DFT results

Compound  System  Method  Remark  Upper limit of log10 k∞ (k∞ in s⁻¹) at 200 °C  Upper limit of log10 k∞ (k∞ in s⁻¹) at 300 °C  Upper limit of log10 k∞ (k∞ in s⁻¹) at 400 °C
the gas-phase reaction RhCp(CO)(PF3) → RhCp(PF3) + CO  -  a collision-limit estimate on ωB97M(2)//PBE0-D3(BJ)  not checked against measurements; a ground state's spin is unsure  -8.8  -4.1  -0.8
gas-phase reaction TaBr5 → TaBr4 + Br  -  a collision-limit estimate on ωB97M(2)//PBE0-D3(BJ)  not checked against measurements  -13.2  -7.9  -4.3
gas-phase reaction [MgEt2]2 → 2 MgEt2  -  a collision-limit estimate on CCSD(T)//PBE0-D3(BJ)  not checked against measurements  6.2  8.5  10.1
the gas-phase reaction La(NCO)3 → La(NCO)2 + NCO  -  a collision-limit estimate on ωB97M-V//PBE0-D3(BJ)  not checked against measurements  -38.1  -28.2  -21.3
the gas-phase reaction ReF4 → ReF3 + F  -  a collision-limit estimate on r²SCAN-D4//PBE0-D3(BJ)  not checked against measurements  -35.6  -26.4  -20.0
gas-phase reaction SnCl3Br → SnCl2Br + Cl  -  a collision-limit estimate on CCSD(T)//PBE0-D3(BJ)  not checked against measurements  -20.3  -13.7  -9.1
gas-phase reaction SnMe3(acac) → SnMe3 + acac  acac: acetylacetonato  a collision-limit estimate on ωB97M-V//PBE0-D3(BJ)  not checked against measurements  -15.3  -9.2  -4.9
gas-phase reaction Mo(cod)(CO)4 → Mo(CO)4 + cod  cod: 1,5-cyclooctadiene  a collision-limit estimate on ωB97M(2)//PBE0-D3(BJ)  not checked against measurements  -7.5  -2.6  0.8
gas-phase reaction InH2(SiMe3) → InH2 + SiMe3  -  a collision-limit estimate on CCSD(T)//PBE0-D3(BJ)  not checked against measurements  -11.7  -6.7  -3.1
gas-phase reaction Cr(OAc)3 → Cr(OAc)2 + OAc  -  a collision-limit estimate on r²SCAN-D4//PBE0-D3(BJ)  not checked against measurements  -19.5  -12.6  -7.8
the gas-phase reaction Pt(EtCp)Me3 → PtMe3 + EtCp  -  a collision-limit estimate on r²SCAN-D4//PBE0-D3(BJ)  not checked against measurements  -9.1  -3.8  -0.1
gas-phase reaction GaH → Ga + H  -  a collision-limit estimate on CCSD(T)//PBE0-D3(BJ)  not checked against measurements  -15.2  -9.9  -6.2
the gas-phase reaction HfF3Cl → HfF2Cl + F  -  a collision-limit estimate on PBE0-D3(BJ)  not checked against measurements  -54.0  -41.6  -32.8
gas-phase reaction GaF2(OH) → GaF2 + OH  -  a collision-limit estimate on ωB97M-V//PBE0-D3(BJ)  not checked against measurements  -27.3  -19.5  -14.0
gas-phase reaction W(CO)5(NCMe) → W(CO)5 + MeCN  NCMe: acetonitrile  a collision-limit estimate on PBE0-D3(BJ)  not checked against measurements  1.7  4.6  6.7
gas-phase reaction [In(OMe)3]2 → 2 In(OMe)3  -  a collision-limit estimate on CCSD(T)//PBE0-D3(BJ)  not checked against measurements  -6.3  -1.9  1.2